Simulation summary

Within r²SCAN, Sc3Ta5V16 in P-43m is found to have a mean atomic volume of 15.7 Å³/atom.
Within HSE06, WSBr4 in I4 is found to have a calculated band-gap energy of 2.17 eV.
Al1 B5 C3 Mg1 in Pm, monoclinic was studied in HSE06, where its magnetic moment equals 0.00 Bohr magnetons per atom.
Within r²SCAN, Be2 F8 K1 Li1 Na2 in P-3m1, trigonal is found to have a mean atomic volume of 11.2 Å³/atom.
Within spin-polarised G0W0@HSE06 (with PBE+U's spin-orbit coupling added), ZnMnSe2 in P-4m2 (start: HSE06) is found to have a SOC-corrected G₀W₀ bandgap (HSE06 starting point) of 3.32 eV, a conduction band edge spin splitting (HSE06+G0W0 with SOC) of 0.00 eV and an offset of the lowest unoccupied d level above the conduction band edge from HSE06-based G₀W₀ including spin-orbit coupling of 0.56 eV.
Within PBEsol+DMFT at 600 K with no U on the anions, paramagnetic, Fe1 K1 O3 in Fd-3m, cubic (double counting: following, kelvin: 600) is found to have a DMFT spectral gap in the paramagnetic state of 0.5 eV, a largest long-lived local moment along one axis in paramagnetic DMFT of 2.6 μB and a largest single-axis instantaneous local moment from dynamical mean-field theory of 2.91 μB.
Co1 Fe1 H2 O4 in Pmc21, orthorhombic was studied in r²SCAN+U+rVV10, where its crystal density equals 4.39 g/cc and its energy relative to competing phases equals 53 meV atom⁻¹.
Within r²SCAN+U, Co1 F4 Ni1 in I41md, tetragonal is found to have a maximum altermagnetic splitting ΔE_max of 0.18 eV, an average altermagnetic (AM) splitting of opposite-spin bands of 0.032 eV and an E(lowest non-altermagnetic order) − E(lowest altermagnetic order) of 5.7 meV per magnetic atom.
RbHgAuI6 in I-4m2 was studied in HSEsol, where its calculated band-gap energy equals 1.26 eV.
Within PBE, N1 Se1 Ti2 in P63/mmc, hexagonal is found to have a crystal density of 5.93 g/cc, an energy relative to competing phases of 40 meV atom⁻¹, an E_coh per atom of 6.01 eV/atom and a total DOS at the Fermi energy of 0.44 per eV per atom.
Bi1 Ca1 Rb1 in P4/nmm, tetragonal was studied in HSE06, where its calculated direct gap Eg^dir equals 1.55 eV.
Within HSE06, ZrGeO4 in I41/a is found to have a calculated band-gap energy of 5.78 eV.